When the reaction HCl(g) → HCl(surface, split or whole) on rearranged bare monoclinic HfO₂(001) after adsorption of 5.7 HCl/nm² (A = 1.05 nm² per surface cell) is calculated with rev-vdW-DF2//r2SCAN+rVV10 (remark: not checked against measurements; a rebuilt layer, which a real surface needn't reach), the mean reaction energy (from zero up to this coverage) is -1.51 eV and the mean reaction energy (from 2.8 per nm² up to this coverage) is -1.11 eV.